Simulation summary

r2SCAN meta-GGA gives H_i near the interface of In0.5Ga0.5P grown pseudomorphically on GaAs(001) (0.4 Å into GaAs off interface 1, relaxed to 1 P bond(s) at charge +1 and to 1 Ga bond(s) at charge -1) (remark: one site in one model; shallow levels aren't counted; its depth differs with its charge) a preferred charge state in the p-type limit (Fermi level at the GaAs VBM) of 1 e and a q(E_F = E_CBM), GaAs of -1 e.
r2SCAN on HSE06 geometries predicts that Ag on the Si site in 3C-SiC (F-43m) (3C polytype, charge -1, spin 1, about C3v symmetry, nucleus: Ag with 4 C at 2.12 to 2.15 Å, part of the defect, 2.15 Å from the atom with the most spin) (remark: transition-metal guests' couplings missed their lab check; the orbital term is left out, and may be large) has an anisotropic ¹⁰⁷Ag hyperfine constant b (A_∥ = a + 2b) of 10.1 MHz.
HSE06 hybrid DFT gives a vacant O site with SH introduced, near the interface of amorphous Al2O3 on amorphous InGaZnO4 (depth in a-Al2O3 = 0.6 Å, relative to interface 1) (remark: one site in one model; the passivant doesn't stay bonded at the defect; the defect moves or rebonds away from this site; its depth differs with its charge) a total spin moment in charge state +5 of 0.00 μ_B.
a mean-field microkinetic model on r2SCAN+rVV10//rev-vdW-DF2 (worse than guessing on published processes) predicts that thermal ALD of TiSi on Si-terminated TiSi(210) (axes b < c < a) from Ti(N(CH3)2)4, then SiH3CH3 (doses: 10 Pa for 2 s then 100 Pa for 10 s, with 5 s purges) (remark: this model missed its lab check; growth from the precursor alone may be false; the model has no sink for the precursor's carbon, so any that stays limits growth; saturation is unsure, as dense layers rebuild the surface; no growth of TiSi, with solid C favoured; that may be false, as this functional puts deposition too far uphill; not yet steady) has a net growth per cycle of silicon at a deposition temperature of 200 °C of 0.0097 atoms/nm² and a net growth per cycle of titanium at a deposition temperature of 200 °C of 0.00 atoms/nm².
r2SCAN on HSE06 geometries predicts that a pair made of B on the Mg site and Na on the Mg site in MgO (charge +1, spin 1/2, about C1 symmetry, nucleus: Mg with 6 O at 2.02 to 2.15 Å, 2.02 Å from the atom with the most spin) (remark: the sign means little, as η is near 1) has an e²qQ/h for ²⁵Mg of -3.75 MHz.
r2SCAN ΔSCF predicts that a pair made of N on the O site and Sc on the Hf site in HfZrO4 (Pc) (polar orthorhombic phase, Hf and Zr in alternate (001) planes, charge 0, on the O site with 2 Hf at 2.04 to 2.13 Å and 1 Zr at 2.17 Å, atom: Sc with 6 O at 2.02 to 2.26 Å and 1 N at 2.21 Å, part of the defect) (remark: such values missed their lab check, which had only other elements) has a Sc 2p binding energy minus that of scandium substituting for hafnium in charge state -1 of -0.41 eV, an initial-state Sc 2p binding-energy shift with respect to the Sc_Hf defect with charge -1 of -0.34 eV and a final-state component of the Sc 2p CLS (vs. Sc_Hf with q = -1) of -0.07 eV.
PBEsol ΔSCF on r2SCAN geometries predicts that a pair made of Ge on the La site and a missing O atom in hexagonal La2O3 (charge +1, on the O site with 4 La at 2.37 to 2.45 Å, atom: Ge with 3 O at 1.90 to 1.92 Å, part of the defect) (remark: such values missed their lab check) has a Ge 2p binding energy minus that of germanium substituting for lanthanum in charge state +1 of -0.97 eV.
RPBE + harmonic transition-state theory on rescaled r2SCAN geometries and vibrations predicts that migration of the F interstitial in Ta5N6 (P6_3/mcm) (parallel to [001] (fastest direction), F2 pressure of 1 bar, dilute-solution approximation, ignoring compound precipitation) (remark: not checked against measurements; the real crystal is probably full of vacancies, unlike this ideal one; one saddle of the network is mostly a move of host atoms, with an assumed prefactor) has a log10 permeability in atoms/(m·s) at 100 °C of -19.1, a log10 permeability in atoms/(m·s) at 400 °C of -2.8 and a log10 permeability in atoms/(m·s) at 800 °C of 4.8.
DD-PBE0 on HSE06 geometries gives Cl on O's site next to interstitial F in monoclinic ZrO2 (P21/c) (charge +1, spin 1/2, on the O site with 3 Zr at a mean 2.09 Å, about C1 symmetry, nucleus: Zr with 7 O at 2.06 to 2.26 Å, 2.26 Å from the atom with the most spin) (remark: this charge is never the stable one) a quadrupolar coupling constant of ⁹¹Zr of -19.4 MHz and an integrated spin magnetization in the atom's Voronoi volume of -0.006 electrons.
r2SCAN meta-GGA gives a Zn atom (bonded to 4 O; 2.46 Å from the defect) at an O vacancy holding two H (charge +2; as one H on metal and a hydroxyl; the missing O was bonded to 2 In and 1 Zn; nearest metals Zn at 1.9 Å, In at 2.0 Å, In at 2.0 Å, In at 3.2 Å and Zn at 3.9 Å) in amorphous indium zinc oxide with an atomic In:Zn ratio of 1:2 (remark: such values missed their lab check; a learned potential made the glass) a ⁶⁷Zn NQCC (C_Q) of -22.4 MHz and an EFG asymmetry parameter η of 0.41.
transition-state theory on RPBE//r2SCAN+rVV10 gives the etch step (*NH)2(*O)SiF + HF(g) → (*NH)2SiF2 + *OH (HF breaking the Si-O back bond, with a neighbouring group of the surface as the proton's relay) on a-Si2N2O slab carrying 1.7 NH2, 3.4 OH and 3.4 NH per nm² of surface (on the Si atom starting with Si–F (1.59 Å), Si–O (1.64 Å) and Si–N (1.69, 1.71 Å) bonds, rupture of the 1.64 Å bond, 1.18 nm² per cell) (remark: r2SCAN+rVV10 missed its lab check on barriers; its edge-sharing tetrahedra may be unusually reactive; one patch of a glass that a learned potential made; one site of one small amorphous model; the surface is metastable, as it has a lower form; this method's largest rise lies between other states) a log10 of the reaction rate per free site in s⁻¹ from the gas phase at 1 Torr and 250 °C of -6.0, a log10 of the reaction rate per free site in s⁻¹ from the gas phase at 1 Torr and 600 °C of -2.2, a log10 of the elementary-step rate constant in s⁻¹ from the adsorbed state at T = 25 °C of -11.9, a log10 of the elementary-step rate constant in s⁻¹ from the adsorbed state at T = 250 °C of -0.9 and a log10 of the elementary-step rate constant in s⁻¹ from the adsorbed state at T = 600 °C of 5.0.
r2SCAN+rVV10//rev-vdW-DF2 gives AlCl2I* dissociating to AlClI* + Cl* on Al/Cu-terminated η2-CuAl(001) (b < c < a) (remark: this method puts whole depositions too far uphill) a ΔE_rxn (species adsorbed separately) of 0.14 eV.
r2SCAN meta-GGA predicts that an O atom (bonded to 2 In and 1 Ga at 1.83 to 2.14 Å) in a-InGaZnO (In:Ga:Zn = 3:1:1) (defect-free, melt-quenched sample 6) (remark: such values missed their lab check; a learned potential made the glass) has an oxygen-17 quadrupolar coupling C_Q of 4.10 MHz and an EFG asymmetry parameter η of 0.27.
r2SCAN meta-GGA predicts that an O atom (neighbours Ga at 1.86 Å (which has 4 O), Ga at 2.02 Å (5 O), In at 2.12 Å (6 O), In at 2.18 Å (6 O)) in a-InGaZnO (In:Ga:Zn = 3:2:1) (defect-free, melt-quenched sample 5) (remark: not checked against measurements; a learned potential made the glass) has an initial-state O 1s core-level binding energy shift relative to the O average in the defect-free film of 0.30 eV.
PBEsol ΔSCF on r2SCAN geometries predicts that a pair made of N on the O site and Si on the Al site in corundum (Al2O3) (charge -2, atom: N with 1 Si at 1.69 Å and 3 Al at 1.88 to 1.96 Å, part of the defect) (remark: such values missed their lab check) has a N 1s binding energy minus that of nitrogen substituting for oxygen in charge state -1 of 0.58 eV.
LAK on r2SCAN geometries predicts that InGaZnO4:Sc (R3m, 11.1% substitution on the Ga site, [Sc] = 1.4×10²¹ cm⁻³) (gallium and zinc occupying different crystal layers, neutral dopant superlattice, r2SCAN cell parameters of the undoped host, SOC excluded) (remark: not checked against measurements) has a doping-induced valence band edge shift (aligned at the host cores) of 0.005 eV, a spectral weight retained by the valence band edge of 99 %, a percentage contribution of scandium to the valence band maximum (VBM) of 0.3 %, an E_C(doped) − E_C(undoped) with the host cores aligned of 0.130 eV, a spectral weight retained by the conduction band edge of 96 % and a percentage contribution of scandium to the conduction band minimum (CBM) of 0.9 %.